orthorhombic AgCu<sub>2</sub>PS<sub>4</sub> (110)/cubic Mg<sub>2</sub>Ge (111) by r2SCAN+rVV10 => work of separation 0.72 J/m², shortest distance across 2.40 Å, interface dipole 0.83 eV
P63/mmc Ti(10-10) on Pmn21 AgCu2PS4(010) by r2SCAN+rVV10 (remark: this method failed a lab check: work of separation) => work of separation 3.73 J/m²
hcp Er (0001)/hexagonal WS<sub>2</sub> (0001) by r2SCAN+rVV10 (remark: this method failed a lab check: work of separation) => work of separation 1.51 J/m²
cubic RbH (100)/orthorhombic KAs (001) by r2SCAN+rVV10 => work of separation 0.25 J/m², shortest distance across 2.84 Å, interface dipole -0.14 eV
cubic ScSb (100)/orthorhombic AuSn<sub>4</sub> (010) by r2SCAN+rVV10 => work of separation 0.65 J/m², shortest distance across 2.90 Å, contact potential -0.04 eV
hexagonal Co (0001)/rhombohedral AgScO<sub>2</sub> (0001) by r2SCAN+rVV10 (remark: this method failed a lab check: work of separation) => work of separation 1.93 J/m²
rhombohedral KPrS<sub>2</sub> (10-11)/monoclinic Cu<sub>2</sub>SiSe<sub>3</sub> (010) by r2SCAN+rVV10 => work of separation 0.40 J/m², shortest distance across 2.14 Å, interface dipole -1.36 eV
cubic YP (100)/tetragonal Ba<sub>2</sub>PbO<sub>4</sub> (001) by r2SCAN+rVV10 (remark: this method failed a lab check: work of separation) => work of separation 0.84 J/m²